Computed values

YCd2PO6 (R-3, No. 148) was studied in DFT (r2SCAN), where its formation energy from the elements equals -2.19 eV atom⁻¹. Within hybrid DFT (HSE06), Te2SeSO8 (Cm, No. 8) is found to have a formation energy from the elements of -0.89 eV atom⁻¹. Within hybrid DFT (HSE06), silver zinc vanadium telluride (Ag2ZnVTe4) (I-4, No. 82) is found to have a formation energy from the elements of -0.32 eV atom⁻¹. the Ta-Nb-Cu-Ti compound TaNbCu3Ti3 (P4mm, No. 99) was studied in hybrid DFT (HSE06), where its formation energy from the elements equals 0.10 eV atom⁻¹. Within SCAN+rVV10, barium lutetium oxide (BaLu2O4) (Cmcm, No. 63) (remark: doubtful: it includes the strain energy of another functional's geometry) is found to have a formation energy from the elements of -3.64 eV atom⁻¹. Within rVV10, hafnium zirconium titanium sulfide (HfZrTiS6) (P312, No. 149) is found to have a formation energy from the elements of -1.60 eV atom⁻¹. AlVPd2 (P4/mmm) was studied in DFT (r2SCAN), where its formation energy from the elements equals -0.51 eV atom⁻¹. Within DFT (PBEsol), Ag2SnS2Te (Imm2, No. 44) is found to have a formation energy from the elements of -0.18 eV atom⁻¹. La4BiSbO4 (Cmmm, No. 65) was studied in DFT (PBEsol), where its formation energy from the elements equals -2.73 eV atom⁻¹. ordered Pt2Pd2Mg0.5Cd0.5 (C2/m, No. 12) was studied in LAK (remark: doubtful: it includes the strain energy of another functional's geometry), where its formation energy from the elements equals -0.27 eV atom⁻¹. Nb3Ru2Cu (P4/mmm) was studied in DFT (r2SCAN), where its formation energy from the elements equals -0.10 eV atom⁻¹. Ca3ZnN2O (P4/mmm, No. 123) was studied in MACE-MPA-0+D3(BJ) (machine-learned potential), where its formation energy from the elements equals -1.50 eV atom⁻¹.